With MACE-MPA-0 (machine-learned potential), we obtain for a manganese-for-tantalum substitution in A15 Ta3Au (sublattice concentration 1/24) an energy of substitution of 0.16 eV.
With PET-MAD-S 1.6 (machine-learned potential), we obtain for a germanium-for-lead substitution (next to 3 S and 3 Te) in triclinic Pb7 S2 Te5 (P-1, #2) (sublattice concentration 1/14) an energy of substitution of 1.18 eV.
With SevenNet-0 (machine-learned potential), we obtain for a titanium-for-tin substitution in trigonal Ba3 O9 Sc1 Sn2 (P-3m1, #164) (sublattice concentration 1/6) an energy of substitution of -4.51 eV.
Calculations on a copper-for-iridium substitution (next to 1 Cr and 11 Ir) in tetragonal Cr1 Ir8 (I4/mmm, #139) (sublattice concentration 1/24) with DFT (PBEsol) yield an energy of substitution of 0.74 eV.
Calculations on a gallium-for-boron substitution (site 3 of 4) in monoclinic B4 Co2 Fe1 Ni1 (Pm, #6) (sublattice concentration 1/16) with OFR2 (remark: doubtful: it includes the strain energy of another functional's geometry) yield an energy of substitution of 2.65 eV.
With MS-B86bl, we obtain for a gold-for-magnesium substitution in wolframite-type magnesium molybdate (sublattice concentration 1/4) (remark: doubtful: it includes the strain energy of another functional's geometry) an energy of substitution of 7.62 eV.
With optPBE-vdW, we obtain for B substituting for C (site 4 of 6) in Zr2Ta2AlC3 (P3m1) (1 in 24) an energy of substitution of 0.61 eV.
With r2SCAN+rVV10, we obtain for Cu substituting for Al (6-fold site) in delta-Al3Ni2 (P-3m1) (1 in 18) (remark: doubtful) an energy of substitution of 1.69 eV.
Calculations on a bismuth-for-germanium substitution (next to 1 Ge and 3 Sn) in monoclinic Ge5 Si2 Sn5 (Pm, #6) (sublattice concentration 1/10) with DFT-LDA (remark: doubtful: it includes the strain energy of another functional's geometry) yield an energy of substitution of 0.76 eV.
Calculations on a silicon-for-gallium substitution in hexagonal Ga3 La1 Ru2 (P6/mmm, #191) (sublattice concentration 1/18) with r2SCAN+SOC (remark: doubtful: it includes the strain energy of another functional's geometry) yield an energy of substitution of -0.27 eV.
Calculations on Cl substituting for Se (site 2 of 4) in KAsSe2 (Cc) (1 in 16) with r2SCAN meta-GGA yield an energy of substitution of -0.24 eV.
With r2SCAN meta-GGA, we obtain for Re substituting for Nb in 1T-NbSe2 (P-3m1) (1 in 9) (remark: doubtful: it includes the strain energy of another functional's geometry) an energy of substitution of 1.63 eV.
With PET-OMAD-S (machine-learned potential), we obtain for Br substituting for S in Bi3Te2S (P-3m1) (1 in 6) (remark: doubtful: it includes the strain energy of another functional's geometry) an energy of substitution of -0.48 eV.
With MS-B86bl, we obtain for Cr substituting for V in TiV2Si6 (C222) (1 in 8) (remark: doubtful: it includes the strain energy of another functional's geometry) an energy of substitution of 0.79 eV.
With MACE-MPA-0 (machine-learned potential), we obtain for a barium-for-strontium substitution in cubic Ca1 Se4 Sr3 (Pm-3m, #221) (sublattice concentration 1/12) an energy of substitution of 0.29 eV.
Calculations on a boron-for-nitrogen substitution (site 2 of 4) in trigonal C1 N4 Nb1 W4 (P3m1, #156) (sublattice concentration 1/16) with HSE06 hybrid DFT yield an energy of substitution of -2.02 eV.
Calculations on an arsenic-for-tin substitution in 2H-tin disulfide (sublattice concentration 1/9) with r2SCAN meta-GGA (remark: doubtful: it includes the strain energy of another functional's geometry) yield an energy of substitution of 2.00 eV.
With DFT (PBEsol), we obtain for a scandium-for-iron substitution in cubic Fe3 Ge1 (Pm-3m, #221) (sublattice concentration 1/24) (remark: doubtful) an energy of substitution of 0.02 eV.
With r2SCAN meta-GGA, we obtain for a gold-for-platinum substitution in L12 PtNi3 (sublattice concentration 1/8) (remark: doubtful: the cells may be in different spin or electronic states, so their differences needn't come from the stated change) an energy of substitution of 0.66 eV.
Calculations on F substituting for O (site 3 of 3) in Sc6O5 (C2/m) (1 in 15) with SevenNet-0 (machine-learned potential) yield an energy of substitution of 1.14 eV.
With SevenNet-0 (machine-learned potential), we obtain for a chlorine-for-fluorine substitution (4-fold site) in rhombohedral F3 Na1 (R-3m, #166) (sublattice concentration 1/24) an energy of substitution of -0.29 eV.
Calculations on Si substituting for Sb in Ba2Mg4Sn3Sb (P-4m2) (1 in 4) with r2SCAN meta-GGA yield an energy of substitution of 1.19 eV.
With MS-PBEl, we obtain for Cu substituting for Au in Hf5Co2Au (I4/mcm) (1 in 4) (remark: doubtful: it includes the strain energy of another functional's geometry) an energy of substitution of 1.27 eV.
Calculations on a hafnium-for-scandium substitution in cubic Mn4 Sc1 Ti1 (F-43m, #216) (sublattice concentration 1/4) with DFT (PBEsol) yield an energy of substitution of -0.40 eV.
Calculations on Zr substituting for Y in ThSi2-type YSi2 (I41/amd) (1 in 10) with HSE06 hybrid DFT yield an energy of substitution of 0.88 eV.
Calculations on a hafnium-for-bismuth substitution in monoclinic Bi1 In3 Se6 (P21/m, #11) (sublattice concentration 1/4) with SCAN+rVV10 (remark: doubtful: it includes the strain energy of another functional's geometry) yield an energy of substitution of -2.53 eV.
Calculations on a bromine-for-arsenic substitution (6-fold site) in monoclinic WAs2 (tungsten diarsenide) (C2/m, #12) (sublattice concentration 1/24) with HSE06 hybrid DFT yield an energy of substitution of 2.71 eV.
Calculations on a lead-for-silver substitution in monoclinic Ag1 Rb1 Se2 Zn1 (C2/m, #12) (sublattice concentration 1/6) with vdW-DF-cx (remark: doubtful: it includes the strain energy of another functional's geometry) yield an energy of substitution of 0.83 eV.
Calculations on a calcium-for-magnesium substitution in tetragonal Ag1 Au1 Mg2 (P4/mmm, #123) (sublattice concentration 1/16) with r2SCAN-L (remark: doubtful: it includes the strain energy of another functional's geometry) yield an energy of substitution of 0.07 eV.
With DFT (PBEsol), we obtain for Fe substituting for Au in Sr2CoAuN (P4/mmm) (1 in 6) an energy of substitution of 3.60 eV.
Calculations on an arsenic-for-selenium substitution (5-fold site) in orthorhombic MnSe (manganese selenide) (Amm2, #38) (sublattice concentration 1/12) with TM (remark: doubtful: it includes the strain energy of another functional's geometry) yield an energy of substitution of 1.27 eV.
Calculations on Mg substituting for Si in C40 CrSi2 (P6222) (1 in 18) with PET-OMat-S (machine-learned potential) yield an energy of substitution of 1.10 eV.